GW (G0W0@PBEsol) predicts that SnPbSSe in Pm, no. 6 has a theoretical minimum direct band gap of 1.017 eV. optB88-vdW predicts that IrAgGa6 in P-6m2, no. 187 (pressurized to 4 GPa) has an average DOS within approximately ±0.2 eV of the Fermi level of 0.389 states/eV per atom. revPBE gives WSiC2 in P3m1, no. 156 an average DOS within approximately ±0.2 eV of the Fermi level of 0.339 states/eV per atom. Measurements on unstrained SiC (zincblende, F-43m) find an electron mass of 0.31 m_e. DFT (PBEsol) gives zinc-blende silicon carbide (+3% [110] uniaxial strain, lateral dimensions fixed) an electron effective mass m* of 0.30 m_e. HSE06@PBE predicts that a two-dimensional structure of GeBi2Se2Te2 (remark: doubtful) has an ionization potential (IP) of 6.24 eV. PBE+D3(BJ) gives ordered Ta0.5Nb0.5OS in Cm, no. 8 (+1.6% (100) biaxial strain) a lattice parameter a of 11.26 Å, a b lattice parameter of 3.217 Å, a lattice constant c of 5.381 Å, a density of 6.306 g/cc, a mean nearest-neighbour distance of 2.199 Å and a shortest Ta nearest-neighbour distance of 2.041 Å. revPBE predicts that zinc-blende gallium bismuthide in F-43m, no. 216 (remark: without LO-TO splitting) has a highest Γ-point phonon frequency of 167 1/cm. GFN1-xTB (tight binding) gives ordered Si0.5Ge0.5 in P3m1, no. 156 a volume per atom of 23.1 Å3/atom. GW (G0W0@PBE) gives NaBeSb in P63/mmc (-0.8% biaxial strain in the (0001) plane) a theoretical minimum direct band gap of 2.187 eV. DFT (PBEsol) gives TiZn in R-3m, no. 166 an E_form of -0.05 eV/atom. DFT (PBEsol) gives Cu6Ir3Pt in P-6m2 (-1.2% biaxial strain in the (0001) plane) (remark: doubtful) a ΔE vs. the undeformed cell of 5.811 meV/atom. PET-OMat-S (machine-learned potential) predicts that Na9Si4 in Cmcm, no. 63 has a Hill shear modulus of 9.90 GPa, an isotropic Young's modulus in the Voigt–Reuss–Hill (VRH) scheme of 25.46 GPa, a νH of 0.286, a polycrystalline longitudinal elastic wave velocity vl of 4.437 km s⁻¹, a speed of sound (shear waves, polycrystal) of 2.430 km s⁻¹ and a θD from elastic constants of 278.4 K.